Computed values

Task: estimate the DFT-r2SCAN result for AsCuOSr₂ (space group P2₁/m).
Answer: Debye temperature Θ_D from the average sound velocity 330.1 K

Q: What does DFT-HSE06 give for AlGeTa₄ (space group P4/mcc)?
A: The average DOS within approximately ±0.4 eV of the Fermi level is 0.443 states/eV per atom.

Task: estimate the SCAN+rVV10 result for C₅NbZr₄ (space group I4/mmm).
Answer: average DOS within approximately ±0.4 eV of the Fermi level 0.207 states/eV per atom

Task: estimate the RS-DDH result for AlLu₂NbO₇ (space group Cm).
Answer: calculated largest energy gap near the Fermi level 6.954 eV and calculated E_LUMO − E_HOMO 6.954 eV

Q: What does r2SCAN+rVV10 give for a substitutional Cr impurity at the Hf site (CrHf) (site 1 of 2) in CaHf₄S₈ (space group R3̄m) (1 of 8 replaced)?
A: The substitution energy is 2.11 eV.

Q: What does DFT-PBEsol give for the (11-20) surface of Y2GaTe (space group R-3m) (10.1 Å film)?
A: The calculated energy band gap is 0.00 eV.

Q: What does PET-OMAD-S (machine-learned potential) give for AuCa₂Ga (space group Amm2)?
A: The bulk modulus is 42 GPa.

Task: estimate the r2SCAN+SOC result for IrTi₄Zr (space group C2/m) (remark: doubtful: it includes the strain energy of another functional's geometry).
Answer: ΔH_f -0.39 eV atom⁻¹

Q: What does DFT-PBEsol give for the (110) surface of CuSe₃TlZr (space group Cmcm) (3.7 Å thin film)?
A: The surface energy σ is 0.77 J/m².

Q: What does DFT-PBEsol give for CdCu₂Nd₂ (space group Cmmm)?
A: The calculated energy band gap is 0.00 eV.

Task: estimate the DFT (LDA) result for tetragonal O₄TiZn₂ (remark: doubtful: it includes the strain energy of another functional's geometry).
Answer: ΔH_f -2.45 eV atom⁻¹
When it is measured, the formation enthalpy is -1649.8 kJ/mol (tetragonal, 298 K).

Q: What does DFT-r2SCAN give for the (112̄0) surface of CsSbSn (space group P6₃mc) (9.0 Å thin film)?
A: The ionisation energy is 3.45 eV.

Q: What does DFT-r2SCAN give for the (112̄0) surface of Cu₂InLaO₄ (space group P3̄m1) (7.2 Å thin film)?
A: The EA is 3.16 eV.

Q: What does r2SCAN+rVV10 give for Ga substituting for Pt (next to 4 Cu and 8 Pt) in WPt6Cu (space group P4/mmm) (1 in 24)?
A: The average DOS within approximately ±0.4 eV of the Fermi level is 0.534 states/eV per atom.

Task: estimate the DFT-HSE06 result for a neutral Pb-on-Te antisite in Pb4S2SeTe (space group C2) (32-atom cell, from the pure elements) (remark: doubtful: it includes the strain energy of another functional's geometry).
Answer: formation enthalpy 2.73 eV

Q: What does DFT-r2SCAN give for the (110) surface of Hf3Cr2N5 (space group I4/mmm) (8.8 Å film)?
A: The surface energy σ is 1.28 J/m².